Calculated properties

formula, symmetry, system, method, result, experimental value
Mo1 O12 W3, Pmm2, +0.8% uniaxial strain along [010], DFT (PBE), cell parameter a 5.327 Å; b-axis length 10.79 Å; c 4.010 Å; density ρ 6.049 g/cm^3; average distance from each atom to its closest neighbor 1.833 Å; distance from oxygen to the closest atom in its first coordination shell 1.718 Å, -
Hf4 Se7 Te1, Pm, +3% biaxial strain in the (001) plane, PBE+D3(BJ), cell parameter a 6.641 Å; b-axis length 3.845 Å; c 12.21 Å; density ρ 7.429 g/cm^3; average distance from each atom to its closest neighbor 2.700 Å; distance from selenium to the closest atom in its first coordination shell 2.666 Å, -
Co2HfSi2, I4/mmm, -, DFT (PBE), cell parameter a 3.727 Å; c 9.607 Å; density ρ 8.772 g/cm^3; average distance from each atom to its closest neighbor 2.366 Å, -
Ca1 Mg14 Nb1, P-6m2, +0.8% biaxial strain in the (0001) plane, DFT (PBEsol), cell parameter a 6.470 Å; c 10.14 Å; density ρ 2.137 g/cm^3; average distance from each atom to its closest neighbor 3.065 Å; distance from calcium to the closest atom in its first coordination shell 3.236 Å; longest Ca–X distance (X = first-shell neighbor) 3.245 Å, -
C1 Mn1 O1 Si1, Cm, +1.5% biaxial strain in the (001) plane, DFT (PBE), cell parameter a 5.426 Å; b-axis length 3.192 Å; c 5.344 Å; density ρ 3.985 g/cm^3; average distance from each atom to its closest neighbor 1.865 Å; distance from oxygen to the closest atom in its first coordination shell 1.765 Å, -
As1 Na1, P2_12_12_1, -, DFT (PBEsol), cell parameter a 5.912 Å; density ρ 3.406 g/cm^3; average distance from each atom to its closest neighbor 2.703 Å; distance from sodium to the closest atom in its first coordination shell 2.927 Å; longest Na–X distance (X = first-shell neighbor) 3.333 Å, -
KO4Br, I41/a, -, DFT (PBEsol), cell parameter a 5.524 Å; c 13.06 Å; density ρ 3.051 g/cm^3; average distance from each atom to its closest neighbor 1.850 Å, -
As1 In6 P5, Pm, +1% biaxial strain in the (001) plane, DFT (PBEsol), cell parameter a 7.312 Å; b-axis length 4.225 Å; c 10.18 Å; density ρ 4.853 g/cm^3; average distance from each atom to its closest neighbor 2.556 Å; distance from indium to the closest atom in its first coordination shell 2.545 Å, -
Hf3TiO8, Pmmm, -, DFT (PBEsol), cell parameter a 3.523 Å; b-axis length 4.966 Å; c 7.001 Å; density ρ 9.645 g/cm^3; average distance from each atom to its closest neighbor 2.125 Å, -
Ge1 Pd1 Pt1 Si1, Pmc2_1, +0.8% uniaxial strain along [001], DFT (r2SCAN), cell parameter a 3.581 Å; b-axis length 6.123 Å; c 5.713 Å; density ρ 10.66 g/cm^3; average distance from each atom to its closest neighbor 2.464 Å; distance from platinum to the closest atom in its first coordination shell 2.485 Å, -
CdHgTe2, Pmc21, +1.2% uniaxial strain along [100], DFT (r2SCAN), cell parameter a 4.698 Å; b-axis length 7.976 Å; c 7.596 Å; density ρ 6.629 g/cm^3; average distance from each atom to its closest neighbor 2.842 Å; distance from cadmium to the closest atom in its first coordination shell 2.840 Å, -
Al2 O5 Sn1, Cmcm, -, DFT (PBEsol), cell parameter a 3.650 Å; b-axis length 9.620 Å; c 10.06 Å; density ρ 4.751 g/cm^3; average distance from each atom to its closest neighbor 1.886 Å, -
Li2 Mn3 Ni1 O8, R-3m, -, PBE+U, cell parameter a 5.818 Å; c 14.63 Å, -
Ag1 In1 Ti2, P4mm, -, DFT (LDA), cell parameter a 3.283 Å; c 6.321 Å; density ρ 7.760 g/cm^3; average distance from each atom to its closest neighbor 2.776 Å; distance from titanium to the closest atom in its first coordination shell 2.722 Å; longest Ti–X distance (X = first-shell neighbor) 3.317 Å, -
F1 I1 K2, P4/mmm, at 1 GPa, DFT (PBEsol), cell parameter a 3.722 Å; c 7.483 Å; density ρ 3.590 g/cm^3; average distance from each atom to its closest neighbor 3.145 Å; average distance from the F site to its 8 nearest neighbors 3.050 Å, -
beta-GaAlO3, -, -3% biaxial strain in the (001) plane, DFT (PBEsol), cell parameter a 11.74 Å; b-axis length 2.910 Å; c 5.842 Å; density ρ 4.954 g/cm^3; average distance from each atom to its closest neighbor 1.797 Å; distance from oxygen to the closest atom in its first coordination shell 1.752 Å, -
Al1 B1 N2, Pmmn, at 4 GPa, rev-vdW-DF2, cell parameter a 2.759 Å; b-axis length 5.082 Å; c 5.059 Å; density ρ 3.081 g/cm^3; average distance from each atom to its closest neighbor 1.558 Å; distance from boron to the closest atom in its first coordination shell 1.461 Å, -
bismuth tantalate, Cmmm, -, DFT (PBE), cell parameter a 7.251 Å; b-axis length 7.392 Å; c 3.248 Å; density ρ 8.660 g/cm^3; average distance from each atom to its closest neighbor 2.052 Å, BiTaO4 (phase not stated): density = 9.149 g/cm³ (from XRD lattice parameters)
Mg3 O4 Zn1, R3m, -, DFT (PBE), cell parameter a 3.007 Å; c 60.24 Å; density ρ 4.273 g/cm^3; average distance from each atom to its closest neighbor 2.131 Å; shortest Zn nearest-neighbor distance 2.152 Å, -
Al1 B3 Ga2 N6, P-6, -, PBE+D3(BJ), cell parameter a 4.916 Å; c 6.801 Å; density ρ 3.301 g/cm^3; average distance from each atom to its closest neighbor 1.559 Å, -
Ge1 Sb2 Se1 Te3, R3m, -0.8% biaxial strain in the (0001) plane, rev-vdW-DF2, cell parameter a 4.196 Å; c 39.48 Å; density ρ 6.437 g/cm^3; average distance from each atom to its closest neighbor 2.942 Å; distance from selenium to the closest atom in its first coordination shell 2.852 Å; longest Se–X distance (X = first-shell neighbor) 2.852 Å, -
Fe2 Y1, P6_3/mmc, no spin, DFT (PBEsol), cell parameter a 4.924 Å; c 8.316 Å; density ρ 7.630 g/cm^3; average distance from each atom to its closest neighbor 2.611 Å, -
klockmannite CuSe, P63/mmc, at 9 GPa, DFT (PBEsol), cell parameter a 3.857 Å; c 16.51 Å; density ρ 6.678 g/cm^3; average distance from each atom to its closest neighbor 2.278 Å; distance from copper to the closest atom in its first coordination shell 2.227 Å; longest Cu–X distance (X = first-shell neighbor) 2.357 Å, "CuSe (hexagonal, P63/mmc) at ambient pressure: a = 3.94, c = 17.26 Å; CuSe (klockmannite, P63/mmc) at ambient pressure: density = 6.122 g/cm³ (298 K, X-ray density)"
WRuIr2, Pmm2, -, DFT (PBEsol), cell parameter a 2.736 Å; b-axis length 4.349 Å; c 4.763 Å; density ρ 19.61 g/cm^3; average distance from each atom to its closest neighbor 2.683 Å; distance from iridium to the closest atom in its first coordination shell 2.674 Å, -